crystal; space group; method; result
SnCeLiCl6; P-31c, trigonal; r2SCAN+U; site moments (Ce) 0.99 μB
Ga2ZnCo2; P4/mbm, tetragonal; r²SCAN; "field gradient Vzz (Co) 3.52 ×10²¹ V/m²; field gradient's asymmetry (Co) 0.57; quadrupole coupling size (Co) 35.7 MHz; highest NQR line (Co) 7.39 MHz; field gradient Vzz (Zn) 9.34 ×10²¹ V/m²; field gradient's asymmetry (Zn) 0.00"
W3V2Nb2; C2/m, monoclinic; r²SCAN; "electrons per atom (filled shells, Nb 4d) 4.3; band centre from the Fermi level (filled shells, Nb 4d) -2.13 eV; electrons per atom (filled shells, V 3d) 3.9; band centre from the Fermi level (filled shells, V 3d) -1.39 eV; electrons per atom (filled shells, W 5d) 5.0; band centre from the Fermi level (filled shells, W 5d) -2.29 eV"
ScMg2Rh; P4mm; r²SCAN; "wavelength (dip in reflectance) 470 nm; reflectance (dip in reflectance) 47 %"
WV14Nb; Cmmm, orthorhombic; r²SCAN; "shear modulus 48.9 GPa; Young's modulus 133 GPa; Poisson ratio 0.36; density 7.37 g/cm³; hydrostatic bulk modulus 158 GPa; universal anisotropy index 0.72"
Pt2Y2S7; Fd-3m, cubic; r²SCAN; "elastic constant (C11) 172 GPa; elastic constant (C12) 77.2 GPa; elastic constant (C44) 53.1 GPa"
Sr2LaRhO6; P21/c; r²SCAN; "quadrupole coupling size (La) 15.0 MHz; highest NQR line (La) 3.13 MHz; field gradient Vzz (Rh) 7.90 ×10²¹ V/m²; field gradient's asymmetry (Rh) 0.62"
CdKCs2F6; Fm-3m, cubic; r²SCAN; "magnetisation 0.058 T; spin polarisation at Fermi level -100 %"
Al3NiMg; Pnma, orthorhombic; r²SCAN; "unscreened plasma energy of free electrons 4.22 eV; least unscreened plasma energy over polarisations 3.28 eV; lowest plasmon 15.52 eV; plasmonic quality −ε1/ε2 at 633 nm 0.39; sunlight absorbed by an opaque piece 30 %; daylight through a 10 nm film 16 %"
Ba3CeCrS6; R-3c; r2SCAN+rVV10; "electrons per atom (filled shells, Ba 5p) 6.0; band centre from the valence band top (filled shells, Ba 5p) -13.61 eV; electrons per atom (filled shells, Ce 5d) 1.9; electrons per atom (filled shells, Ce 4f) 1.2; band centre from the valence band top (filled shells, Ce 4f) -0.37 eV; electrons per atom (filled shells, Cr 3d) 4.7"
Ga9Rh2Y3; Immm, orthorhombic; r²SCAN; formation energy -0.75 eV per atom
Au2Ag3Sr2; C2/m, monoclinic; r²SCAN; volume 23.8 Å³ per atom